First-principles data

PBEsol+D3(BJ)-ATM run on cubic perovskite YAlO₃ finished: electron effective mass = 0.44 mₑ
LDA run on SnGeSi2O8 (space group Cmm2) finished: electron effective mass = 0.28 mₑ
PBEsol run on MgCdZn₂S₄ (space group Cm) finished: electron effective mass = 0.18 mₑ
AM05 run on ScAl₂N₃ (space group P6₃mc), constrained to the GaAl₂N₃ lattice finished: electron effective mass = 0.93 mₑ
LAK run on Hf₂SiN₄ (space group I4̄2d) finished: electron effective mass = 0.58 mₑ
LDA run on CuGaI₄ (space group I4̄), +0.75% (001) biaxial strain (remark: doubtful) finished: electron effective mass = 0.82 mₑ
PBE run on Mg₃SeTe₂ (space group C222) finished: electron effective mass = 0.15 mₑ
PBE+D3(BJ) run on In₄Se₃S (space group P3m1) finished: electron effective mass = 0.09 mₑ
PBEsol run on BiInGa₂O₆ (space group P3̄m1) finished: electron effective mass = 0.24 mₑ
r²SCAN run on Cd₂Al₃GaS₈ (space group C2), +1.5% (010) biaxial strain finished: electron effective mass = 0.27 mₑ
r²SCAN run on Cd₄SSe₂Te (space group P3m1) finished: electron effective mass = 0.10 mₑ
SCAN run on BaFe₂TiO₆ (space group R3), uniaxial strain ε = -1% along [0001] (remark: doubtful) finished: electron effective mass = 5.31 mₑ